r2SCAN predicts that Ba2Mg3AgGe4 (P-4m2) has an enthalpy of formation of -0.43 eV atom⁻¹.
r2SCAN predicts that Co2H6HfTh (#166) has an enthalpy of formation of -0.48 eV atom⁻¹.
r2SCAN gives AuGe13PSi17 (#6) an enthalpy of formation of 0.02 eV atom⁻¹.
r2SCAN predicts that Fr3PaF8 (I4/mmm) has an enthalpy of formation of -3.59 eV atom⁻¹.
r2SCAN+rVV10 predicts that Cs3Pb2CeS6 (C2/m) has an enthalpy of formation of -1.30 eV atom⁻¹.
r2SCAN+rVV10 gives CsPo5Rb (#8) an enthalpy of formation of -0.58 eV atom⁻¹.
r2SCAN predicts that Co6RuSc12 (#204) has an enthalpy of formation of -0.14 eV atom⁻¹.
r2SCAN gives P6YZr5 (#12) an enthalpy of formation of -1.56 eV atom⁻¹.
r2SCAN+rVV10 gives BeBr4Rb2 (#11) an enthalpy of formation of -1.70 eV atom⁻¹.
r2SCAN gives BaSrBiInO6 (P42/nnm) an enthalpy of formation of -2.13 eV atom⁻¹.
r2SCAN predicts that YPd4Zn8 (I4/mmm) has an enthalpy of formation of -0.47 eV atom⁻¹.
r2SCAN gives Au5Pd4Zn2 (#10) an enthalpy of formation of -0.24 eV atom⁻¹.
r2SCAN+rVV10 gives Ca2K2PSb (#99) an enthalpy of formation of -0.95 eV atom⁻¹.
r2SCAN predicts that Au5Pd (#65) has an enthalpy of formation of -0.07 eV atom⁻¹.
r2SCAN gives In3Rh2Y2 (#12) an enthalpy of formation of -0.75 eV atom⁻¹.
r2SCAN+rVV10 gives CaCl9Rb3Sn2 (#164) an enthalpy of formation of -1.94 eV atom⁻¹.
r2SCAN+rVV10 gives Bi4Pd3RhSr2 (#115) an enthalpy of formation of -0.58 eV atom⁻¹.
r2SCAN+rVV10 predicts that C18H30F2O2P2 (#2) has an enthalpy of formation of -0.26 eV atom⁻¹.
r2SCAN gives SmCo2Si2 (I4/mmm) an enthalpy of formation of -0.73 eV atom⁻¹.
r2SCAN+rVV10 predicts that Cl6MgScTl (#163) has an enthalpy of formation of -2.13 eV atom⁻¹.
r2SCAN gives Sc4ZnC2S (P-6m2) an enthalpy of formation of -0.99 eV atom⁻¹.
r2SCAN+rVV10 gives Br2SSc2Se (#25) an enthalpy of formation of -2.03 eV atom⁻¹.
r2SCAN gives CdOSeSr (#186) an enthalpy of formation of -1.87 eV atom⁻¹.
r2SCAN+rVV10 predicts that Br8Mg3Sn (#166) has an enthalpy of formation of -1.45 eV atom⁻¹.